| Formula | System | Functional | Calculated band gap of the thin slab before the reaction step, including surface states [eV] | Energy of the highest occupied state of the initial slab, referenced to vacuum [eV] | Slab LUMO energy vs. vacuum before the reaction step [eV] | Calculated thin-slab energy gap at the reaction saddle point, taking surface states into account [eV] | Calculated E_LUMO − E_HOMO of the reacted thin slab (surface states counted, any gas product removed) [eV] | Highest occupied orbital energy ε_HOMO of the slab relative to E_vac (post-step, any volatile product removed) [eV] |
|---|---|---|---|---|---|---|---|---|
| α-cristobalite SiO2(101) with 4.9 single silanols per nm² | etch step (*O)SiF3 + CH2F2(g) → *OCH2F + SiF4(g) (CH2F2 breaking the last Si-O back bond; once the site has reacted with 2 HF), 1.63 nm² cell | HSE06-D3(BJ)//r²SCAN+rVV10 | 7.73 | -9.20 | -1.47 | 4.02 | 7.59 | -8.90 |